Calculated properties

When monoclinic ordered Sn₀.₅Ge₀.₅Se (space group P2₁/m) is calculated with rVV10, the mean distance from Sn to its 3 nearest neighbours is 2.814 Å. We ran r2SCAN on monoclinic Sn₂Si₅C₅ (space group Cm) and found that its mean distance from Sn to its 3 nearest neighbours is 2.558 Å. We ran r2SCAN on monoclinic SnBaS₂ (space group P2₁/c) and found that its mean distance from Sn to its 3 nearest neighbours is 2.580 Å.